Calculated properties

Crystal & System & Method & Remark & Core-level Zn 2p binding-energy shift (relative to its element's mean in the defect-free film) [eV] \\
\hline
amorphous InGaZnO4 of low density (4.75 g/cm³) & Zn atom (neighbours O at 1.94, 1.96, 2.00 and 2.21 Å; nearest metal Ga at 3.08 Å; 2.61 Å from the defect) at interstitial H (charge +1; as a hydroxyl; nearest metals Zn at 2.6 Å, In at 2.6 Å, In at 2.7 Å, Ga at 3.3 Å and Ga at 3.6 Å) & LAK ΔSCF on r2SCAN geometries & not checked against measurements; a learned potential made the glass; includes a lasting rearrangement of the glass; without the cell's charged background, about 0.2 eV higher per unit of positive charge & 0.43 \\